First-principles data

HSE06 run on (010) Li2Ba2ThS5 surface (C2/m), 8.4 Å film finished: E_vac − E_VBM = 5.4 eV
r2SCAN+rVV10 run on TaW6 (R-3) finished: average DOS within approximately ±0.2 eV of the Fermi level = 0.345 states/eV per atom
WC run on Ba2LaRuO6 (R-3), rubidium incorporated on the barium sublattice, 1 in 6 (remark: not the ground state) finished: net μ_spin per cell = 8 Bohr magnetons, maximum site-projected spin moment = 1.761 Bohr magnetons
HSE06 run on BaAu2O2 (I41/amd), neutral Ba vacancy, 30-atom cell, from the pure elements (remark: doubtful: it includes the strain energy of another functional's geometry) finished: ΔEf = 6.6 eV
vdW-DF-C09 run on (110) TaNiAl2 surface (P4/mmm), 8.0 Å film finished: work function = 4.3 eV
LDA run on (100) Ru3RhAl4 surface (I4/mmm), 6.3 Å film (remark: doubtful) finished: average DOS within approximately ±0.2 eV of the Fermi level = 0.808 states/eV per atom
PET-OMat-S (machine-learned potential) run on MnCd6 (Cmcm) finished: Debye temperature (elastic) = 181.5 K
PBEsol run on AgSbTe2 (C2/m) finished: E_form = -0.1 eV atom⁻¹; vs measured: AgSbTe2 (Fm-3m): formation enthalpy = -44.5 kJ/mol (298 K, EMF)
PBEsol run on Mg2Sc3Ni2 (Cmmm) finished: atomic volume = 19 A^3/atom
r2SCAN run on Pb3CdS4 (Imm2), In substituting for Pb (5-fold site), 1 in 9 (remark: doubtful: it includes the strain energy of another functional's geometry) finished: ΔE_sub = 0.4 eV
AM05 run on Hf5ZrZn2O2 (Amm2) finished: average DOS within approximately ±0.4 eV of the Fermi level = 0.639 states/eV per atom
optB88-vdW run on YCuSTe (P21/c) finished: calculated VBM–CBM gap = 0.6 eV
PBEsol run on In3PAs2 (P63mc), neutral arsenic vacancy (site 1 of 2), 36-atom cell, from the pure elements finished: ΔEf = 2.2 eV
SG4 run on L12 NbRu3 finished: average DOS within approximately ±0.4 eV of the Fermi level = 1.117 states/eV per atom
HSE06 run on CoNiCu4 (P3m1), (11-20) surface, 7.5 Å film (remark: doubtful) finished: work function = 4.3 eV
HLE16 run on M'-YTaO4 (P2/c), Na substituting for Ta, 12.5% Na finished: net μ_spin per cell = 4 Bohr magnetons, maximum site-projected spin moment = 0.816 Bohr magnetons